{"compound": "WSi2", "space_group": "I4/mmm", "system": "vacancy-boron pair (V_W–B_i), in a hole beside the vacant site", "method": "PBEsol", "remark": "not checked against measurements", "formation energy relative to that of off-center B on W's site [eV]": -0.32, "formation energy relative to that of B's most stable site (extreme W-rich limit, where a native defect costs no energy) [eV]": 7.47, "formation energy relative to that of B's most stable site (extreme Si-rich limit, where a native defect costs no energy) [eV]": 0.00, "formation energy relative to that of B's most stable site (chemical potentials midway between their two extremes) [eV]": 3.53}